Computed values

## reaction Ru(chd)(CO)3* + O* → Ru(cyclo[CH2CHCHCHCHCH])(CO)3* + OH* on Ru(0001), chd: 1,3-cyclohexadiene
harmonic transition-state theory on RPBE//rev-vdW-DF2 results
log10(k<sub>f</sub>/s⁻¹) at 200 °C, per site at unit coverages: -6.4
log10(k<sub>f</sub>/s⁻¹) at 300 °C, per site at unit coverages: -3.0
log10(k<sub>f</sub>/s⁻¹) at 400 °C, per site at unit coverages: -0.7
log10 of the site-normalized backward rate constant in s⁻¹ at unit coverages, 300 °C: 1.0

## the reaction MoO2F2* + H* → MoO2F* + HF* on Mo(110) precovered with 10.7 H per nm², 1.12 nm² cell
harmonic transition-state theory on RPBE//rev-vdW-DF2 results
remark: the barrier may be too high, as the path starts above the reactants' lowest state; only an estimate, as no saddle converged; may be too fast, as any rise to the separated fragments isn't counted
log10(k<sub>f</sub>/s⁻¹) at 200 °C, per site at unit coverages: -7.8
log10(k<sub>f</sub>/s⁻¹) at 300 °C, per site at unit coverages: -4.0
log10(k<sub>f</sub>/s⁻¹) at 400 °C, per site at unit coverages: -1.4

## dissociation of adsorbed CH<sub>2</sub>NC into adsorbed CHNC and H on Rh(111)
harmonic transition-state theory on r2SCAN+rVV10//rev-vdW-DF2 results
remark: the same calculation in rev-vdW-DF2 missed its lab check on barriers; the slab's lower magnetic state isn't used
log10 k<sub>fwd</sub> (s⁻¹) at 200 °C: 7.9
log10 k<sub>fwd</sub> (s⁻¹) at 300 °C: 8.6
log10 k<sub>fwd</sub> (s⁻¹) at 400 °C: 9.1
log10 of the site-normalized backward rate constant in s⁻¹ at unit coverages, 300 °C: 7.8

## reaction NbH2Cp2* → NbHCp2* + H* on Si-terminated NbSi2(10-12)
harmonic transition-state theory on rev-vdW-DF2 results
remark: this method missed its lab check on barriers
log10 k<sub>fwd</sub> (s⁻¹) at 200 °C: 8.8
log10 k<sub>fwd</sub> (s⁻¹) at 300 °C: 9.6
log10 k<sub>fwd</sub> (s⁻¹) at 400 °C: 10.2
log10 of the site-normalized backward rate constant in s⁻¹ at unit coverages, 300 °C: 9.0